Calculated properties

Ru₃PdAl₄ (space group Pmmm) by r²SCAN → unit-cell edge length a 3.034 angstrom, lattice parameter b 4.194 angstrom, cell parameter along the c axis 8.429 angstrom